Simulation summary

With DFT (r2SCAN), we obtain for a Zn atom (bonded to 4 O; to 5 O without the defect; 2.49 Å from the defect) at an O vacancy holding one H (charge -1; as H on metal; the missing O was bonded to 1 In, 1 Ga and 2 Zn; nearest metals Ga at 1.7 Å, Zn at 1.9 Å, In at 2.4 Å, Zn at 2.5 Å and Ga at 3.5 Å) in a-InGaZnO₄ (cooling rate 3 K/ps) (remark: not checked against measurements; a learned potential made the glass; it may ionize in a larger cell; metals trap two of the electrons, and in HSE06 such forms are almost never as stable as charge +1; without the cell's charged background, about 0.2 eV higher per unit of positive charge; with the core hole its sign may differ) an initial-state Zn 1s core-level binding energy shift relative to the Zn average in the defect-free film of 0.14 eV and an initial-state zinc 1s core-electron binding energy minus that of the same atom without the defect of 0.29 eV.